Calculated properties

When orthorhombic tridymite (silicon(IV) oxide) in C222₁ (under biaxial strain of +1.5% in the (001) plane) is calculated with MACE-MPA-0 (machine-learned potential), the E_strained − E_unstrained is 1.438 meV atom⁻¹ and the average in-plane normal stress (+ tensile, − compressive) is 0.970 GPa.